PET-OMat-S (machine-learned potential) gives ordered Sr2Sb0.5As0.5 (No. 123) an elastic constant C44 of 10.09 GPa, a Poisson's ratio (Hill average) of 0.289, a longitudinal speed of sound in a polycrystal of 3.500 km/s, a transverse speed of sound in a polycrystal of 1.905 km/s and an elastic Debye temperature of 189.3 K.

MACE-MPA-0 (machine-learned potential) predicts that CoNi3Pt2 (No. 156) has an elastic constant C44 of 54.17 GPa, a Poisson's ratio (Hill average) of 0.344, a longitudinal speed of sound in a polycrystal of 4.887 km/s, a transverse speed of sound in a polycrystal of 2.385 km/s and an elastic Debye temperature of 339.8 K.

PET-OMat-S (machine-learned potential) predicts that N6Ta2TiV3 (No. 156) has an elastic constant C44 of 190.6 GPa, a Poisson's ratio (Hill average) of 0.216, a longitudinal speed of sound in a polycrystal of 8.160 km/s, a transverse speed of sound in a polycrystal of 4.912 km/s and an elastic Debye temperature of 760.4 K.

PET-MAD-S 1.6 (machine-learned potential) predicts that Pd2Zn3 (No. 166) has an elastic constant C44 of 29.44 GPa, a Poisson's ratio (Hill average) of 0.404, a longitudinal speed of sound in a polycrystal of 3.955 km/s, a transverse speed of sound in a polycrystal of 1.591 km/s and an elastic Debye temperature of 222.1 K.

MACE-MPA-0+D3(BJ) (machine-learned potential) predicts that ordered Sr2BO3Br0.5Cl0.5 (No. 156) has an elastic constant C44 of 16.06 GPa, a Poisson's ratio (Hill average) of 0.300, a longitudinal speed of sound in a polycrystal of 5.007 km/s, a transverse speed of sound in a polycrystal of 2.675 km/s and an elastic Debye temperature of 342.4 K.

PET-OMat-S (machine-learned potential) gives Cd2CuO6Zn3 (No. 146) an elastic constant C44 of 18.21 GPa, a Poisson's ratio (Hill average) of 0.396, a longitudinal speed of sound in a polycrystal of 4.841 km/s, a transverse speed of sound in a polycrystal of 2.007 km/s and an elastic Debye temperature of 282.6 K.

PET-OMat-S (machine-learned potential) gives Al3CoNiRu (No. 99) an elastic constant C44 of 114.1 GPa, a Poisson's ratio (Hill average) of 0.266, a longitudinal speed of sound in a polycrystal of 6.688 km/s, a transverse speed of sound in a polycrystal of 3.779 km/s and an elastic Debye temperature of 539.6 K.

SevenNet-0 (machine-learned potential) predicts that BrHOSr (No. 186) has an elastic constant C44 of 8.98 GPa, a Poisson's ratio (Hill average) of 0.313, a longitudinal speed of sound in a polycrystal of 3.688 km/s, a transverse speed of sound in a polycrystal of 1.925 km/s and an elastic Debye temperature of 232.5 K.

PBEsol gives AlCuIrNi (No. 216) an elastic constant C44 of 128.9 GPa, a Drude plasma energy (mean over directions) of 4.991 eV, a resistivity times mean free path, ρλ (mean over directions) of 11.62 10⁻¹⁶ Ω m² and a Poisson's ratio (Hill average) of 0.358.

MACE-MPA-0 (machine-learned potential) predicts that Ta2HfSi3C6 (P3m1) has an elastic constant C44 of 29.28 GPa and a Poisson's ratio (Hill average) of 0.355.

PET-MAD-S 1.6 (machine-learned potential) gives AsGa7Sb6 (No. 160) an elastic constant C44 of 27.58 GPa, a Poisson's ratio (Hill average) of 0.249, a Vickers hardness (empirical estimate) of 4.652 GPa, a longitudinal speed of sound in a polycrystal of 4.105 km/s, a transverse speed of sound in a polycrystal of 2.372 km/s and an elastic Debye temperature of 258.1 K.

PBEsol predicts that Hg8S7Se (P3m1) has an elastic constant C44 of 13.07 GPa, a Poisson's ratio (Hill average) of 0.379, a longitudinal speed of sound in a polycrystal of 3.213 km/s, a transverse speed of sound in a polycrystal of 1.418 km/s and an elastic Debye temperature of 161.3 K.

PET-OMat-S (machine-learned potential) gives GePb3Si6 (No. 160) an elastic constant C44 of 24.38 GPa, a Poisson's ratio (Hill average) of 0.277, a longitudinal speed of sound in a polycrystal of 3.976 km/s, a transverse speed of sound in a polycrystal of 2.208 km/s and an elastic Debye temperature of 245.2 K.

PET-OMat-S (machine-learned potential) gives RuZn2Zr2 (No. 139) an elastic constant C44 of 22.94 GPa, a Poisson's ratio (Hill average) of 0.365, a longitudinal speed of sound in a polycrystal of 4.474 km/s, a transverse speed of sound in a polycrystal of 2.064 km/s and an elastic Debye temperature of 265.5 K.

MACE-MPA-0 (machine-learned potential) gives Al2O6SnZn (No. 146) an elastic constant C44 of 70.74 GPa, a Poisson's ratio (Hill average) of 0.299, a longitudinal speed of sound in a polycrystal of 7.363 km/s, a transverse speed of sound in a polycrystal of 3.942 km/s and an elastic Debye temperature of 605.9 K.

SevenNet-0 (machine-learned potential) predicts that Zr2TiHfN4 (I4/mmm) has an elastic constant C44 of 67.38 GPa, a Poisson's ratio (Hill average) of 0.336, a longitudinal speed of sound in a polycrystal of 7.012 km/s, a transverse speed of sound in a polycrystal of 3.485 km/s and an elastic Debye temperature of 514.5 K.